| Formula | Space group | Case | Theory | Electron affinity (EA) [eV] |
|---|---|---|---|---|
| Ca3Mg2Cu2As4 | P-3m1 | (10-11) surface, ending in As over Ca, from the bulk band edges | HSE06 hybrid DFT | 2.93 |